Calculated properties

Q: What does PBEsol give for monoclinic Ge3 Pt4 Si1 (Pm) ((010) plane strained biaxially by +1%)?
A: The a is 5.766 Å, the b is 3.625 Å, the cell parameter along the c axis is 6.118 Å, the ρ is 13.33 g/cm3, the mean NN distance is 2.472 Å and the minimum distance from Si to its nearest neighbors is 2.406 Å.

Q: What does PBEsol give for tetragonal Re2 Ta1 (I4/mmm) (remark: without LO-TO splitting)?
A: The highest optical phonon frequency at Γ is 200 cm^-1.